DFT results

With RPBE + harmonic transition-state theory on rescaled r2SCAN geometries and vibrations, we obtain for Cl migration by the interstitial mechanism in PtAl2 [Fm-3m] (remark: not checked against measurements; a lower, broken-up form of the interstitial isn't counted; an unconverged hop may be higher; the barrier differs much at the rougher settings that chose the path; most of the impurity would be trapped at vacancies, so a measured diffusivity would be lower) a log10 of the diffusivity in m²/s (100 °C) of -10.9, a log10 of the diffusivity in m²/s (400 °C) of -9.6, a log10 of the diffusivity in m²/s (800 °C) of -8.9, an activation energy of diffusion (Arrhenius slope at 400 °C) of 0.23 eV and a log10 of the diffusion prefactor D0 in m²/s (400 °C) of -7.9.
Calculations on the reaction GeH4(g) + Cl* → GeH3* + HCl(g) (exchange with a surface group; the two bonds swap partners) at a surface Ge atom next to Si on Cl-terminated Si(001)-(2×1) (2.36 nm² cell) with RPBE//r2SCAN+rVV10 (remark: not checked against measurements; includes a rearrangement after desorption) yield an overall barrier (largest rise from any state to a later one, desorption included) of 2.25 eV.
With LAK ΔSCF on r2SCAN geometries, we obtain for a Ta atom (bonded to 5 C at 2.05 to 2.31 Å; in the electrode's outer plane) in a stack of TaC(001)/monoclinic HfO2(001)/TaC(001) (remark: atoms' shifts narrowly missed their lab check; one small model of the interface) a difference of the Ta 4f binding energy from that of gaseous TaF5 (the solid's counted from the Fermi level, and the gas's from the vacuum level) of -12.10 eV and a core-level Ta 4f binding-energy shift (relative to the mean line inside the electrode) of -0.25 eV.
With r2SCAN, we obtain for a Ga dangling bond back-bonded to three N atoms near the interface of SiO2 on the polar faces of GaN (0.7 Å into the GaN from interface 1, the Ga face, (0001), of GaN against SiO2, total charge 0, reaction: Ga• + NH3 → Ga-NH2 + H) (remark: one path at one site in one model; the released atom ends up bonded, not free; not checked against measurements) a forward barrier of 1.28 eV, a reverse barrier of 0.06 eV and a reaction energy (final less initial state) of 1.22 eV.
With harmonic transition-state theory on rev-vdW-DF2, we obtain for the reaction Ir(CH2CHCH2)2* + O* → Ir(CH2CHCH2)* + CH2CH(CH2)O* on the Ir(211) surface (remark: this method missed its lab check on barriers; only an estimate, as no saddle converged) a log10 of the forward rate constant in s⁻¹ (200 °C, per site at unit coverages) of -14.0, a log10 of the forward rate constant in s⁻¹ (300 °C, per site at unit coverages) of -9.1, a log10 of the forward rate constant in s⁻¹ (400 °C, per site at unit coverages) of -5.7 and a log10 of the backward rate constant in s⁻¹ (300 °C, per site at unit coverages) of -1.3.
With r2SCAN ΔSCF on r2SCAN+rVV10 geometries, we obtain for an N atom (in C2H10HfN3; bonded to 2 H and Hf; one of 2 alike) of the adsorbed product of the step N-Hf(NH2)(NMe2)2* + NH3 → N-Hf(NH2)2(NMe2)* + HNMe2 (earlier: Hf(NMe2)4 binds at N-H and loses NMe2 as HNMe2, then NH3 replaces the grafted group's NMe2 with NH2, releasing HNMe2) on (0001) face of beta-Si3N4 bearing 6.0 NH2 and 6.0 NH species per square nanometre (coverage 0.67 per nm²) (remark: not checked against measurements; the product may have lower forms) a core-level N 1s binding-energy shift (relative to N bonded to 3 H in gaseous NH3) of -4.52 eV, an initial-state part of the N 1s shift (relative to N bonded to 3 H in gaseous NH3) of -1.97 eV and a final-state (screening) part of the N 1s shift (relative to N bonded to 3 H in gaseous NH3) of -2.55 eV.
Calculations on O on N's site next to a vacancy of N in wurtzite AlN [P63mc] (charge 0, atom: Al with 2 N at 1.92 to 1.93 Å and 1 O at 2.10 Å, 1.8 Å from the defect) with HSE06 ΔSCF on r2SCAN geometries (remark: such values missed their lab check, which had only other elements) yield a core-level Al 2p binding-energy shift (relative to the perfect crystal) of -0.21 eV.
With LAK on r2SCAN geometries, we obtain for a Zn atom (bonded to 4 O; 3.83 Å from the defect) at an O vacancy holding two H (charge 0; as two H on metals; the missing O was bonded to 1 In, 1 Ga and 2 Zn; nearest metals In at 1.9 Å, Zn at 2.4 Å, Zn at 2.4 Å, Ga at 2.7 Å and Zn at 3.4 Å) in amorphous phase of In-Ga-Zn-O with 1:1:2 cation stoichiometry (remark: such values missed their lab check; a learned potential made the glass; includes a lasting rearrangement of the glass) a quadrupole coupling C_Q of ⁶⁷Zn of -13.4 MHz.
With r2SCAN ΔSCF on r2SCAN+rVV10 geometries, we obtain for a Hf atom (in C4H13HfN2O; bonded to O and 2 N, and to 2 O of the surface) of the adsorbed product of the step O-Hf(NMe2)3* + H2O → O-Hf(NMe2)2(OH)* + HNMe2 (earlier: Hf(NMe2)4 binds at O-H and loses NMe2 as HNMe2) on monoclinic HfO2(-111) hydroxylated to 2.3 bridged and 2.3 terminal OH groups/nm² (coverage 0.76 per nm²) (remark: its lab check passed, but had no case like this; its calibration, in a metal, may not carry over; the product may have lower forms; less sure for a transition metal in a compound) a core-level Hf 4f7/2 binding energy (from the vacuum level of the adsorbate-free surface, calibrated to one measured line) of 20.94 eV.
With r2SCAN ΔSCF on r2SCAN+rVV10 geometries, we obtain for a C atom (bonded to H and 2 C, and to 3 Ru of the surface; one of 2 alike) of intact adsorbed MgCp2 on bare Ru(0001) (coverage 0.99 per nm²) (remark: its lab check passed, but had no case like this; partly dissociated, with a bond stretched by over 18%) a core-level C 1s binding energy (from the Fermi level, calibrated to one measured line) of 284.93 eV.
With ωB97M-V/SMD//B3LYP-D4, we obtain for the fourth transition state in the aqueous cleavage of the Si-N bond of Si(NH2)3-N(SiH3)2 (a cluster model of silicon nitride) by two HF (3 further explicit waters, etchant at 1 mol/L, its parts already together, associative path; at this point: 2 H transfers) a Si-N Wiberg bond order (bond to the leaving group) of 0.41, an intrinsic atomic orbital charge on the central Si of 1.79 e and an intrinsic atomic orbital charge on the leaving N of -1.10 e.
Calculations on O impurity on an interstitial site at the 35.4° Σ27 (1 -4 1)/(-11 -4 5) asymmetric boundary in bcc Mo (site ranked 1 of 87 from the most stable by a learned potential, 0.79 solute atoms per nm²) with RPBE (remark: not checked against measurements; the solute changed the boundary's structure) yield a segregation energy from its most stable site in bulk Mo (negative if bound) of -2.56 eV.
With PBEsol on HSE06 geometries, we obtain for Al at an interstitial site in diamond cubic Si [Fd-3m] (charge +2, spin 1/2, about Td symmetry, nucleus: Si with 4 Si at 2.36 to 2.43 Å and 1 Al at 2.48 Å, 2.48 Å from the atom with the most spin, mean of 4 alike) (remark: another electronic state than HSE06's; not a gapped ground state in this method; the isotropic part lacks core polarization) an isotropic ²⁹Si hyperfine coupling a of 0.29 MHz and an axial ²⁹Si hyperfine coupling b (A∥ = a + 2b) of -0.12 MHz.
With r2SCAN-D4/SMD//B3LYP-D4, we obtain for the aqueous oxidation of the Si-H bond of SiH(SiH3)2-H (a cluster model of silicon) by H2O2 (3 further explicit waters, etchant at 1 mol/L, an alternative to the lowest path found, one-step oxidation) (remark: this method missed its lab check; a closed shell was kept, though an open one is lower) a Gibbs energy barrier at 25 °C (largest rise from the reactants or any minimum reached first) of 101.0 kJ/mol.
With PBEsol, we obtain for polar orthorhombic Hf0.5Zr0.5O2 (space group 29) with cation-site Gd at 6.25% and compensating O vacancies on 1.56% of the O sublattice (clamped to the polar phase's (111) plane at -3% biaxial strain, in its own lowest orientation, one quasi-random Hf15Zr15Gd2O63 cell) (remark: not checked against measurements) an energy relative to the polar Pca21 film of -1.1 meV per formula unit.
Calculations on an O atom (bonded to 2 In and 1 Ga; 3.15 Å from the defect) at an O vacancy (charge +2; the missing O was bonded to 1 In, 1 Ga and 1 Zn; nearest metals In at 2.3 Å, Zn at 2.4 Å, Ga at 2.8 Å, In at 3.1 Å and Ga at 3.4 Å) in amorphous InGaZnO4 of low density (5.24 g/cm³) with r2SCAN (remark: such values missed their lab check; a learned potential made the glass) yield a quadrupole coupling C_Q of ¹⁷O of 4.77 MHz and a field-gradient asymmetry η of 0.54.
With ωB97M-V//ωB97X-D3(BJ), we obtain for gaseous SiH3Cl (name: chlorosilane) a change in the cation's energy on relaxing from the neutral's geometry of -0.36 eV.
Calculations on gaseous WCl3 with ωB97M-V//PBE0-D3(BJ) yield an energy of the broken-symmetry doublet relative to the quartet of 47.3 kJ/mol.
With HSE06 on r2SCAN geometries, we obtain for a Ga atom (bonded to 6 O at 1.90 to 2.16 Å) in amorphous phase of In-Ga-Zn-O with 1:4:1 cation stoichiometry (defect-free, quenched sample 2) (remark: such values missed their lab check; a learned potential made the glass) a quadrupole coupling C_Q of ⁷¹Ga of -22.1 MHz.
Calculations on the gas-phase dissociative ionization e⁻ + AlMe(OMe) → Al(OMe) + CH3⁺ + 2 e⁻ with CCSD(T)//ωB97X-D3(BJ) (remark: not checked against measurements) yield a thermochemical threshold energy at 0 K of 11.14 eV.
Calculations on the reaction CdH2(g) + e⁻ → CdH⁺(g) + H⁻(g) + e⁻ with ωB97M-V//ωB97X-D3(BJ) (remark: not checked against measurements) yield a thermochemical threshold energy at 0 K of 9.84 eV.
Calculations on the attack of aqueous F⁻, accompanied by NH4⁺, that breaks the Si–Si bond of the Si cluster model SiH2(SiH3)-SiH3 (3 further explicit waters, etchant at 1 mol/L, its parts already together, associative path) with ωB97M-V/SMD//B3LYP-D4 (remark: this method missed its lab check) yield a Gibbs energy barrier at 25 °C (largest rise from the reactants or any minimum reached first) of 108.1 kJ/mol and a log10 of the Eyring rate per bond in s⁻¹ (25 °C, 1 mol/L of preassociated etchant) of -6.1.
Calculations on polar orthorhombic ZrO2 (space group Pca2_1) with 12.5% of the cations replaced by In and 12.5% by Nb (stress-free, one quasi-random Zr24In4Nb4O64 cell, uniform polarization reversal through the tetragonal structure) with r2SCAN+rVV10 (remark: not checked against measurements) yield a switching barrier of 35.9 meV per formula unit, an energy of the reversed state relative to the start, with the dopants left in place of 0.0 meV per formula unit and a spontaneous polarization (half the charge switched along c) of 52.9 μC/cm².
With PBEsol, we obtain for Zr4Al3 [P6/mmm] (remark: not checked against measurements) a Fermi surface area summed over both spins of 19.8 Å⁻², a mean Fermi velocity of 5.04 ×10⁵ m/s and a density of states at the Fermi level of 0.532 states/(eV atom).
Calculations on the cleavage of the Si-O bond in SiH(SiH3)2-OH (Si cluster model) by aqueous H3PO4 (3 further explicit waters, etchant at 1 mol/L, direct path with no adduct) with PBE0-D3(BJ)/SMD//B3LYP-D4 (remark: this method missed its lab check; the change with temperature is unreliable) yield a log10 of the Eyring rate per bond in s⁻¹ (80 °C, 1 mol/L of etchant) of 2.9 and a log10 of the Eyring rate per bond in s⁻¹ (160 °C, 1 mol/L of etchant) of 2.9.
With transition-state theory on rev-vdW-DF2//r2SCAN+rVV10, we obtain for the reaction [CH3O]* + Ru(EtCp)(dmpd) → dmpd* + [CH3O]Ru(EtCp) (Ru(EtCp)(dmpd) = (2,4-dimethylpentadienyl)(ethylcyclopentadienyl)ruthenium) at a full inhibitor layer of trimethoxy(propyl)silane (bound by Si(nPr)(OMe)3 → SiC5H13O2* + CH3O*; 1.7 per nm²) on bare TiN(100) slab (1.78 nm² cell, gas at 10 Pa) (remark: not checked against measurements; from a constrained structure, not a true saddle; its electronic state is in doubt; with estimated vibrations) a log10 of the rate constant of the reaction from the adsorbed state in s⁻¹ (250 °C) of -37.1.
Calculations on the loss of Cl⁻ from CH2(SiCl3)2 on gas-phase electron attachment to leave neutral SiCl3CH2SiCl2 (parent molecule: bis(trichlorosilyl)methane) with PBE0-D3(BJ)//ωB97X-D3(BJ) (remark: not checked against measurements) yield a thermochemical threshold energy at 0 K of 1.13 eV.
With r2SCAN-D4//ωB97X-D3(BJ), we obtain for the gas-phase dissociative ionization e⁻ + SiMe3(NC4H8) → SiMe3⁺ + NC4H8 + 2 e⁻ (ligand: pyrrolidino) (remark: not checked against measurements) a thermochemical threshold energy at 0 K of 9.96 eV.
With PBEsol + non-self-consistent spin-orbit coupling on rescaled r2SCAN geometries, we obtain for a suspended (010)-oriented film, 0.54 nm in thickness, of PtSi [Pnma] (3 atomic layers, 300 K, current along [001]) (remark: not checked against measurements) a ballistic conductance per width (Fermi level shifted by -0.2 eV) of 2.70 G₀/nm, a ballistic conductance per width (Fermi level shifted by -0.1 eV) of 3.08 G₀/nm, a ballistic conductance per width (Fermi level shifted by +0.1 eV) of 2.88 G₀/nm and a ballistic conductance per width (Fermi level shifted by +0.2 eV) of 3.09 G₀/nm.
Calculations on gaseous RuMeCl2 (name: dichloro(methyl)ruthenium) with ωB97M-V//ωB97X-D3(BJ) (remark: not checked against measurements) yield a vertical ionization energy of 9.44 eV, a vertical electron affinity of 2.45 eV, an adiabatic electron affinity of 2.65 eV and an anion vertical detachment energy of 2.76 eV.
Calculations on gaseous Ru(allyl)I (name: (allyl)iodoruthenium) with CCSD(T)//ωB97X-D3(BJ) (remark: not checked against measurements; a ground state's spin is unsure) yield an adiabatic ionization energy of 7.74 eV.
With detailed balance with unit sticking on r2SCAN+rVV10//rev-vdW-DF2, we obtain for CH3I adsorbed on Ni/Si-terminated NiSi(111) (remark: the same calculation in rev-vdW-DF2 missed its lab check on binding energies) a log10 of the desorption rate constant in s⁻¹ (200 °C) of 8.1, a log10 of the desorption rate constant in s⁻¹ (300 °C) of 9.2 and a log10 of the desorption rate constant in s⁻¹ (400 °C) of 10.0.